Task: estimate the DFT-r2SCAN result for YAsS in C2/m.
Answer: atomic volume 21 A^3/atom